Q: What does r2SCAN give for In$_2$Ga$_6$AsPBi$_6$ in No. 44?
A: The mean distance from P to its 4 nearest neighbours is 2.536 Å.

Task: estimate the r2SCAN result for InAl$_3$AsP$_3$ in No. 25.
Answer: mean distance from P to its 4 nearest neighbours 2.430 Å